LaPdCu4 (F-43m)
functional: r2SCAN meta-GGA
unscreened plasma energy of free electrons: 4.15 eV
lowest plasmon: 9.81 eV
sunlight absorbed by an opaque piece: 41 %
daylight through a 10 nm film: 26 %
mean interband ε2 from 800 to 2500 nm: 37

Na3Fe2Se4 (Pnma)
functional: r2SCAN meta-GGA
nearest neighbours (Fe–Se): 2.40 Å
nearest neighbours (Na–Se): 2.93 Å